DFT results

DFT-PBEsol predicts that the band of the umbrella of CH3 bonded to C (one mode per cell) at the reacting site after the step O-MoCl4* + AlEt3 → O-MoEtCl3* + AlEt2Cl (earlier: MoCl5 binds at O-H and loses Cl as HCl) on hydroxylated α-cristobalite SiO2(101) (single silanols, 4.9 OH/nm²) (1.6 nm² cell) (remark: such values missed their lab check in r2SCAN+rVV10; another conformer than in r2SCAN+rVV10; the product may have lower forms) has a harmonic vibrational wavenumber ν̃ of 1325 1/cm.